{"formula": "α-quartz SiO₂", "case": "nearest-neighbor Mg(Si)–Cuᵢ pair, charge +2, spin 3/2, about C1 symmetry, nucleus: O with 1 Si at 1.68 Å and 1 Mg at 1.93 Å, 3.18 Å from the atom with the most spin", "xc": "r2SCAN on HSE06 geometries", "e²qQ/h for ¹⁷O [MHz]": -12.9, "Voronoi spin population of the atom [electrons]": 0.770}
{"formula": "α-Al2O3", "sg": "R-3c", "case": "N on O's site next to interstitial Cu, charge +2, spin 1, about C1 symmetry, nucleus: O with 1 Cu at 1.93 Å and 4 Al at 1.93 to 2.09 Å, 1.93 Å from the atom with the most spin, mean of 2 alike", "xc": "DD-PBE0 on HSE06 geometries", "remark": "the sign means little, as η is near 1", "e²qQ/h for ¹⁷O [MHz]": -2.70}
{"formula": "baddeleyite (ZrO₂)", "case": "nearest-neighbor Ti(Zr)–Y(Zr) pair, charge 0, spin 1/2, about C1 symmetry, nucleus: O with 3 Zr at 2.06 to 2.15 Å, 2.7 Å from the atom with the most spin", "xc": "r2SCAN on HSE06 geometries", "remark": "a lower, rearranged state exists", "e²qQ/h for ¹⁷O [MHz]": 0.50, "Voronoi spin population of the atom [electrons]": 0.035}
{"formula": "ZrSiO4", "sg": "I41/amd", "case": "P on Si's site next to Y on Zr's site, charge +1, spin 1/2, about Cs symmetry, nucleus: O with 1 Si at 1.59 Å, 1 Zr at 2.14 Å and 1 Y at 2.35 Å, 2.52 Å from the atom with the most spin", "xc": "r2SCAN on HSE06 geometries", "e²qQ/h for ¹⁷O [MHz]": -2.58, "Voronoi spin population of the atom [electrons]": 0.040}
{"formula": "β-Ga₂O₃", "sg": "C2/m", "case": "As(Ga), charge +1, spin 1/2, on the Ga site with 4 O at a mean 1.84 Å, about Cs symmetry, nucleus: O with 1 As at 1.80 Å and 2 Ga at 1.96 Å, 1.8 Å from the atom with the most spin", "xc": "r2SCAN on HSE06 geometries", "remark": "this charge is never the stable one; the sign means little, as η is near 1", "e²qQ/h for ¹⁷O [MHz]": 5.97}
{"formula": "monoclinic HfO2", "sg": "P21/c", "case": "Nb on Hf's site next to Sr on Hf's site, charge 0, spin 1/2, about C1 symmetry, nucleus: O with 2 Hf at 2.03 to 2.09 Å, 1 O at 2.08 Å and 1 Sr at 2.37 Å, with the most spin", "xc": "r2SCAN on HSE06 geometries", "remark": "this charge is never the stable one", "e²qQ/h for ¹⁷O [MHz]": -8.08, "Voronoi spin population of the atom [electrons]": 0.517}
{"formula": "ZrHfO₄", "sg": "Pc", "case": "nearest-neighbor Al(Hf)–Al(Zr) pair, polar orthorhombic phase, Hf and Zr in alternate (001) planes, charge -1, spin 1/2, about C1 symmetry, nucleus: O with 2 Zr at 2.00 to 2.10 Å and 1 Hf at 2.03 Å, 2.83 Å from the atom with the most spin", "xc": "HSE06", "remark": "this charge is never the stable one; the sign means little, as η is near 1", "e²qQ/h for ¹⁷O [MHz]": -1.12, "asymmetry of the EFG tensor": 0.95}
{"formula": "hexagonal La2O3", "sg": "P-3m1", "case": "F on O's site next to a vacancy of O, charge -2, spin 3/2, on the O site with 6 La at a mean 2.73 Å and the O site with 4 La at a mean 2.39 Å, about Cs symmetry, nucleus: O with 4 La at 2.35 to 2.46 Å, 5.98 Å from the atom with the most spin", "xc": "r2SCAN on HSE06 geometries", "remark": "the ground state is unsure", "e²qQ/h for ¹⁷O [MHz]": -0.43, "Voronoi spin population of the atom [electrons]": 0.007}